DFT results

Calculations on the dissociation step *Rh(CH₂CHCH₂)(CO)₂ → *Rh(CH₂CHCH₂)(CO) + *CO on the (211) facet of Rh with optB88-vdW//rev-vdW-DF2 (remark: this method puts whole depositions too far uphill) yield a reaction energy with each species adsorbed separately of -0.39 eV.

Calculations on the surface reaction C₂H₅_ads → CH₃_ads + CH₂_ads at the Al/Sc-terminated (111) surface of Al₃Sc with rev-vdW-DF2 (remark: not checked against measurements) yield a reaction energy with each species adsorbed separately of -0.26 eV.

Calculations on the reaction [C4H9S]* + MoOF4 → F* + [C4H9S]MoOF3* at a full inhibitor layer of butanethiol (bound by BuSH → C4H9S* + ½ H2; 5.6 per nm²), less one molecule per cell, on bare TiN(100) surface (1.78 nm² cell) with r2SCAN+rVV10 (remark: not checked against measurements; in the adsorbed product the ligand only bridges to the surface; the reference layer relaxed to a lower form) yield a final-state energy with products adsorbed, relative to reactants at infinite separation of -2.17 eV.

With r2SCAN+rVV10, we obtain for the reaction O-[C3H9Si]* + RuCp2 → O-Ru(C5H5)* + [C3H9Si]C5H5 (RuCp2 = bis(cyclopentadienyl)ruthenium) at a full inhibitor layer of (dimethylamino)trimethylsilane (bound by SiMe3(NMe2) + H* → SiC3H9* + C2H7N; 2.8 per nm²) on amorphous SiO₂ with 4.1 OH per 100 Å² of surface (1.45 nm² cell) (remark: not checked against measurements; one patch of a glass that a learned potential made; the slab has a lower form) a final-state energy with products adsorbed, relative to reactants at infinite separation of 2.39 eV and a reaction energy between isolated reactants and isolated products of 3.57 eV.